When an antiparallel bilayer of GaS on H-MoTe2 sliding from AbA BaaB to AbA CbbC stacking (sites lettered from the bottom, anions in capitals, strained to a common lattice) is calculated with rev-vdW-DF2 (remark: not checked against measurements; sensitive to the choice of valence shells), the interlayer binding energy (in AbA BaaB stacking) is 18.66 meV/Å², the sliding barrier (out of AbA BaaB stacking) is 20.72 meV per unit cell, the sliding barrier per area (out of AbA BaaB stacking) is 1.886 meV/Å², the sliding barrier (out of AbA CbbC stacking) is 8.28 meV per unit cell and the peak interlayer shear stress (out of AbA BaaB stacking) is 397 MPa.

When Nb- and N-doped o-HfO2 (Pca2₁), Nb on 3.12% of cation sites and N on 1.56% of anion sites (cell and ions relaxed to zero stress, single Hf31NbO63N SQS cell, single-domain state, 1 along the long axis, 3 along P measured from the fluorite phase) is calculated with r²SCAN+rVV10 (remark: not checked against measurements), the elastic stiffness constant C44 is 98 GPa, the elastic stiffness constant C55 is 99 GPa and the elastic stiffness constant C66 is 141 GPa.